First-principles data

Q: What does B1WC give for a neutral S-site vacancy (site 2 of 3) in Zn6S3Se2Te (P3m1) (36-atom simulation cell)?
A: The theoretical maximum gap around the Fermi energy is 0.943 eV and the theoretical E_LUMO − E_HOMO is 0.943 eV.

Task: estimate the HSE03 result for Zn3Al2Zr3N8 (Cm).
Answer: theoretical maximum gap around the Fermi energy 2.589 eV and theoretical E_LUMO − E_HOMO 2.589 eV

Task: estimate the CAM-B3LYP result for substitutional Pd on the Ti site (site 1 of 2) in BaTiO3 (barium metatitanate) (C2221) (1/6 substitution).
Answer: theoretical maximum gap around the Fermi energy 6.133 eV and theoretical E_LUMO − E_HOMO 6.133 eV
When undoped BaTiO3 (perovskite, P4mm) is measured, the band gap is 3.3 eV (approximate).

Q: What does HSE06 give for substitutional Fe on the Li site in α-dilithium oxide (1/32 substitution) (remark: doubtful)?
A: The theoretical maximum gap around the Fermi energy is 2.551 eV.
Experimentally, undoped Li2O (Fm-3m) has a band gap of 8.0 eV (single crystal).

Q: What does LDA give for substitutional Cd on the Al site in LuAlO3 (lutetium orthoaluminate) (Imma) (1/8 substitution) (remark: doubtful: the moment doesn't fit the electron count, so bands are partly filled on this k-mesh)?
A: The theoretical maximum gap around the Fermi energy is 3.800 eV and the theoretical E_LUMO − E_HOMO is 0.000 eV.

Q: What does r2SCAN+D3(BJ)-ATM give for a neutral N-site vacancy (site 1 of 2) in Y3Sc2AlN6 (C2/m) (36-atom simulation cell)?
A: The theoretical maximum gap around the Fermi energy is 0.495 eV and the theoretical E_LUMO − E_HOMO is 0.000 eV.

Q: What does HSE06 give for GeSi2 (P2/m)?
A: The theoretical maximum gap around the Fermi energy is 1.069 eV and the theoretical E_LUMO − E_HOMO is 1.069 eV.

Task: estimate the r2SCAN result for a neutral Si-site vacancy in AgAlSiTe4 (I-4) (35-atom simulation cell).
Answer: theoretical maximum gap around the Fermi energy 1.240 eV and theoretical E_LUMO − E_HOMO 1.240 eV

Task: estimate the r2SCAN result for substitutional Se on the S site in KCrS2O8 (P-3) (1/6 substitution).
Answer: theoretical maximum gap around the Fermi energy 3.031 eV and theoretical E_LUMO − E_HOMO 3.031 eV

Q: What does TM give for a neutral In-site vacancy (site 2 of 6) in In6Al2P5As3 (P1) (32-atom simulation cell) (remark: doubtful: the moment doesn't fit the electron count, so bands are partly filled on this k-mesh)?
A: The theoretical maximum gap around the Fermi energy is 0.401 eV and the theoretical E_LUMO − E_HOMO is 0.000 eV.

Q: What does r2SCAN+D3(BJ) give for substitutional Ba on the Sr site (5-fold site) in Sr5O4 (I4/m) (1/20 substitution)?
A: The theoretical maximum gap around the Fermi energy is 1.982 eV and the theoretical E_LUMO − E_HOMO is 0.000 eV.

Q: What does HISS give for Bi2O2Se (bismuth oxyselenide) (I4/mmm)?
A: The theoretical maximum gap around the Fermi energy is 1.519 eV and the theoretical E_LUMO − E_HOMO is 1.519 eV.